Simulation summary

r2SCAN+rVV10 run on polar o-ZrO2 with 6.25% of the cations replaced by Ti, one Zr30Ti2O64 quasi-random supercell as a single-domain (111) film, equibiaxial strain of -1%, Voigt axes set with 1 on the long axis and 3 on the polarization vector counted from the fluorite structure (remark: not checked against measurements) finished: stiffness matrix element C11 = 378 GPa, stiffness matrix element C22 = 384 GPa, stiffness matrix element C33 = 367 GPa, stiffness matrix element C23 = 122 GPa, stiffness matrix element C13 = 107 GPa, stiffness matrix element C12 = 147 GPa
r2SCAN+rVV10 run on wurtzite AlN with Zn on 16.7% of the cation sites and Ti on 16.7% of the cation sites, stress-free, one quasi-random Al32Zn8Ti8N48 cell, single domain (remark: not checked against measurements) finished: stiffness matrix element C11 = 341 GPa, stiffness matrix element C12 = 144 GPa, stiffness matrix element C13 = 122 GPa, stiffness matrix element C33 = 297 GPa, stiffness matrix element C44 = 97 GPa
r2SCAN+rVV10 run on polar o-Hf0.5Zr0.5O2 with 12.5% of the cations replaced by Te, fully relaxed (zero stress), one Hf14Zr14Te4O64 SQS realization, single ferroelectric domain, Voigt axes 1 ∥ long lattice vector and 3 ∥ P counted from fluorite (remark: not checked against measurements) finished: stiffness matrix element C11 = 357 GPa, stiffness matrix element C22 = 349 GPa, stiffness matrix element C33 = 352 GPa, stiffness matrix element C23 = 123 GPa, stiffness matrix element C13 = 114 GPa, stiffness matrix element C12 = 154 GPa
DFT-LDA run on wurtzite GaN with B on 8.33% of the cation sites, (0001) film at +2% biaxial strain, one quasi-random Ga44B4N48 cell, single domain (remark: not checked against measurements) finished: stiffness matrix element C11 = 347 GPa, stiffness matrix element C12 = 110 GPa, stiffness matrix element C13 = 96 GPa, stiffness matrix element C33 = 387 GPa, stiffness matrix element C44 = 105 GPa
GGA-PBEsol run on wz-GaN:Sr,Ge with 8.33% Sr and 8.33% Ge as percentages of all cation sites, zero stress, single Ga40Sr4Ge4N48 SQS, monodomain state (remark: not checked against measurements) finished: stiffness matrix element C11 = 284 GPa, stiffness matrix element C12 = 115 GPa, stiffness matrix element C13 = 93 GPa, stiffness matrix element C33 = 303 GPa, stiffness matrix element C44 = 75 GPa
r2SCAN meta-GGA run on ZrO2:Ba (Pca2₁, 6.25% cation-site substitution, 3.12% of O sites vacant for charge balance), one Zr30Ba2O62 quasi-random supercell as a single-domain (111) film, equibiaxial strain of +2%, Voigt axes set with 1 on the long axis and 3 on the polarization vector counted from the fluorite structure (remark: not checked against measurements; the polar phase is strongly distorted) finished: stiffness matrix element C11 = 223 GPa, stiffness matrix element C22 = 305 GPa, stiffness matrix element C33 = 320 GPa, stiffness matrix element C23 = 86 GPa, stiffness matrix element C13 = 56 GPa, stiffness matrix element C12 = 64 GPa
DFT-LDA run on wurtzite AlN with Ca on 16.7% of the cation sites and Ti on 16.7% of the cation sites, (0001) film at +3% biaxial strain, one quasi-random Al32Ca8Ti8N48 cell, single domain (remark: not checked against measurements) finished: stiffness matrix element C11 = 259 GPa, stiffness matrix element C12 = 118 GPa, stiffness matrix element C13 = 114 GPa, stiffness matrix element C33 = 165 GPa, stiffness matrix element C44 = 98 GPa
r2SCAN meta-GGA run on polar orthorhombic (Pca21) Hf0.5Zr0.5O2 with Be on 3.12% of the cation sites and compensating vacancies on 1.56% of the O sites, (001) film at 0% biaxial strain, one quasi-random Zr16Hf15BeO63 cell, single domain, axis 1 the long one and 3 along the polarization as counted from fluorite (remark: not checked against measurements) finished: stiffness matrix element C11 = 346 GPa, stiffness matrix element C22 = 384 GPa, stiffness matrix element C33 = 377 GPa, stiffness matrix element C23 = 124 GPa, stiffness matrix element C13 = 100 GPa, stiffness matrix element C12 = 133 GPa
GGA-PBEsol run on wurtzite Al0.67Sc0.33N with Ga on 25% of the cation sites, stress-free, one quasi-random Al20Sc16Ga12N48 cell, single domain (remark: not checked against measurements) finished: stiffness matrix element C11 = 287 GPa, stiffness matrix element C12 = 144 GPa, stiffness matrix element C13 = 127 GPa, stiffness matrix element C33 = 203 GPa, stiffness matrix element C44 = 86 GPa
GGA-PBEsol run on polar orthorhombic (Pca21) HfO2 with Lu on 12.5% of the cation sites and Nb on 12.5% of the cation sites, stress-free, one quasi-random Hf24Lu4Nb4O64 cell, single domain, axis 1 the long one and 3 along the polarization as counted from fluorite (remark: not checked against measurements) finished: stiffness matrix element C11 = 356 GPa, stiffness matrix element C22 = 377 GPa, stiffness matrix element C33 = 366 GPa, stiffness matrix element C23 = 125 GPa, stiffness matrix element C13 = 107 GPa, stiffness matrix element C12 = 138 GPa
r2SCAN+rVV10 run on wz-AlN:Mg,Si with 4.17% Mg and 4.17% Si as percentages of all cation sites, zero stress, single Al44Mg2Si2N48 SQS, monodomain state (remark: not checked against measurements) finished: stiffness matrix element C11 = 401 GPa, stiffness matrix element C12 = 139 GPa, stiffness matrix element C13 = 107 GPa, stiffness matrix element C33 = 378 GPa, stiffness matrix element C44 = 121 GPa
DFT-LDA run on wurtzite Al0.75Sc0.25N alloyed with Y at 8.33% of the cation sites, (0001) film, εxx = εyy = -1%, single SQS cell (Al32Sc12Y4N48), single ferroelectric domain (remark: not checked against measurements) finished: stiffness matrix element C11 = 296 GPa, stiffness matrix element C12 = 163 GPa, stiffness matrix element C13 = 136 GPa, stiffness matrix element C33 = 227 GPa, stiffness matrix element C44 = 86 GPa
DFT-LDA run on polar o-ZrO2 with 6.25% of the cations replaced by Ce, one Zr30Ce2O64 quasi-random supercell as a single-domain (001) film, equibiaxial strain of -2%, Voigt axes set with 1 on the long axis and 3 on the polarization vector counted from the fluorite structure (remark: not checked against measurements) finished: stiffness matrix element C11 = 443 GPa, stiffness matrix element C22 = 394 GPa, stiffness matrix element C33 = 408 GPa, stiffness matrix element C23 = 155 GPa, stiffness matrix element C13 = 156 GPa, stiffness matrix element C12 = 209 GPa
GGA-PBEsol run on substoichiometric polar Pca2_1 Hf0.75Zr0.25O2 with uncompensated oxygen vacancies occupying 1.56% of the O sublattice, fully relaxed (zero stress), one Hf24Zr8O63 SQS realization, single ferroelectric domain, Voigt axes 1 ∥ long lattice vector and 3 ∥ P counted from fluorite (remark: not checked against measurements) finished: stiffness matrix element C11 = 382 GPa, stiffness matrix element C22 = 385 GPa, stiffness matrix element C33 = 366 GPa, stiffness matrix element C23 = 126 GPa, stiffness matrix element C13 = 116 GPa, stiffness matrix element C12 = 152 GPa
DFT-LDA run on Y,Ti-codoped polar orthorhombic (Pca2_1) ZrO2 with Y on 6.25% and Ti on 3.12% of the cation sites and compensating vacancies on 1.56% of the O sites, fully relaxed (zero stress), one Zr29Y2TiO63 SQS realization, single ferroelectric domain, Voigt axes 1 ∥ long lattice vector and 3 ∥ P counted from fluorite (remark: not checked against measurements) finished: stiffness matrix element C11 = 379 GPa, stiffness matrix element C22 = 383 GPa, stiffness matrix element C33 = 378 GPa, stiffness matrix element C23 = 136 GPa, stiffness matrix element C13 = 131 GPa, stiffness matrix element C12 = 161 GPa
GGA-PBEsol run on polar orthorhombic (Pca21) ZrO2 with In on 6.25% of the cation sites and compensating vacancies on 1.56% of the O sites, (001) film at 0% biaxial strain, one quasi-random Zr30In2O63 cell, single domain, axis 1 the long one and 3 along the polarization as counted from fluorite (remark: not checked against measurements) finished: stiffness matrix element C11 = 348 GPa, stiffness matrix element C22 = 365 GPa, stiffness matrix element C33 = 365 GPa, stiffness matrix element C23 = 127 GPa, stiffness matrix element C13 = 113 GPa, stiffness matrix element C12 = 143 GPa